crystal & space group & system & lab value & theory & remark & result \\
\hline
IrBO3 & R-3c & - & - & PBEsol & doubtful & lattice constant c 14.40 Å \\
MgMnCu4Zn2 & P4/mmm, tetragonal & -1.5% biaxial strain in the (100) plane & - & r2SCAN & - & lattice constant c 5.986 Å; crystal density 7.447 g/cm³; mean NN distance 2.528 Å; minimum first-shell distance around Mn 2.522 Å; longest Mn–neighbour distance in the first coordination sphere 2.553 Å \\
VSe & P6_3/mmc, hexagonal & -2.4% biaxial strain in the (10-10) plane & unstrained VSe (NiAs type (B8), P63/mmc): a = 3.59, c = 5.99 Å & r2SCAN & not the ground state & lattice constant c 6.050 Å; crystal density 5.768 g/cm³; mean NN distance 2.646 Å; minimum first-shell distance around Se 2.646 Å; longest Se–neighbour distance in the first coordination sphere 2.674 Å; out-of-plane strain ε⊥ for the (10-10) orientation 1.904 % \\
BaCo2Si & P6_3/mmc, hexagonal & -1.2% biaxial strain in the (0001) plane & - & PBEsol & doubtful & lattice constant c 11.08 Å \\